Calculated properties

Within r2SCAN+rVV10, hexagonal ScAl₃C₃ [P6₃/mmc] is found to have an electron DOS mass of 1.11 m_0, a lightest principal electron mass of 0.31 m_0, a maximum directional electron effective mass of 0.80 m_0, an energy separation to the next conduction band at the CBM of 0.30 eV, a hole density-of-states effective mass of 0.56 m_0 and an effective hole mass m_h* along the direction of smallest mass of 0.15 m_0. tetragonal Sc₂ZrN₃ [P4/nmm] was studied in r²SCAN, where its density equals 5.32 g/cm³, its formation energy with respect to competing phases equals 18 meV per atom, its cohesion energy equals 6.81 eV atom⁻¹ and its total DOS at the Fermi energy equals 0.16 per eV per atom. Within PBEsol, for the best-conducting or the mean polarisation, HfCo3B2 [P6/mmm] (wavelength: 633, thickness: 10) (remark: above a zero of ε1 at 3.67 eV that is too damped to count) is found to have a lowest plasmon resonance energy (max-conductivity or avg. polarization) of 15.48 eV. Within r²SCAN, DyAlO3 [P63/mmc] (remark: 4f levels left out) is found to have a calculated smallest valence-to-conduction band separation at the same k-point of 4.64 eV.